First-principles data

ScZrMnCo3 (R3m, #160) | r²SCAN | average Bader volume of Sc 10.7 Å³ | average Bader volume of Zr 14.6 Å³ | average Bader volume of Mn 14.1 Å³ | average Bader volume of Co 15.4 Å³
Ba3CrN4 (Pbca, #61) | r²SCAN | average Bader volume of Ba 26.1 Å³ | average Bader volume of Cr 7.7 Å³ | average Bader volume of N 18.2 Å³
RuPdZnAl (F-43m, #216) | r²SCAN | average Bader volume of Ru 19.6 Å³ | average Bader volume of Pd 18.2 Å³ | average Bader volume of Zn 10.5 Å³ | average Bader volume of Al 5.8 Å³
AgCu2PdCl6 (P-1, #2) | r²SCAN+U+rVV10 | average Bader volume of Ag 17.5 Å³ | average Bader volume of Cu 15.1 Å³ | average Bader volume of Pd 14.5 Å³ | average Bader volume of Cl 24.0 Å³
Mg2MnVN4 (Pmn2_1, #31) | r²SCAN | average Bader volume of Mg 5.2 Å³ | average Bader volume of Mn 9.9 Å³ | average Bader volume of V 7.9 Å³ | average Bader volume of N 16.5 Å³
RbLaZnS3 (Cmcm) | r²SCAN+rVV10 | average Bader volume of Rb 28.3 Å³ | average Bader volume of La 20.8 Å³ | average Bader volume of Zn 13.6 Å³ | average Bader volume of S 34.2 Å³
Pd2Bi (I4/mmm, #139) | r²SCAN | average Bader volume of Pd 17.7 Å³ | average Bader volume of Bi 20.4 Å³
Sc2PtAu (P4/mmm, #123) | r²SCAN | average Bader volume of Sc 10.5 Å³ | average Bader volume of Pt 26.4 Å³ | average Bader volume of Au 26.8 Å³
C12H6N18ORb2 (C2/c, #15) | r²SCAN+rVV10 | average Bader volume of Rb 26.9 Å³ | average Bader volume of C 6.0 Å³ | average Bader volume of O 20.6 Å³ | average Bader volume of N 17.6 Å³ | average Bader volume of H 2.1 Å³
V5Mo2Rh (I4/mmm) | r²SCAN | average Bader volume of V 11.1 Å³ | average Bader volume of Mo 17.7 Å³ | average Bader volume of Rh 19.4 Å³
C15H9NO4S (P-1, #2) | r²SCAN+rVV10 | average Bader volume of C 9.7 Å³ | average Bader volume of H 5.2 Å³ | average Bader volume of O 17.7 Å³ | average Bader volume of N 12.8 Å³ | average Bader volume of S 25.4 Å³
Sr3Ca2(PO4)3F (P1) | r²SCAN | average Bader volume of Sr 16.3 Å³ | average Bader volume of Ca 12.2 Å³ | average Bader volume of P 2.8 Å³ | average Bader volume of O 15.3 Å³ | average Bader volume of F 17.5 Å³